First-principles data

We ran ωB97X-D3(BJ) on gaseous La(SiMe3)Cl2⁺ (doublet, cation of: dichloro(trimethylsilyl)lanthanum) and found that its d(La–Si) is 3.003 Å, its center-to-ligand La-Cl separation is 2.537 Å, its angle subtended at La by two Cl atoms is 117 degrees, its smallest Cl–La–Si bond angle is 85 degrees and its largest chlorine–lanthanum–silicon bond angle is 86 degrees.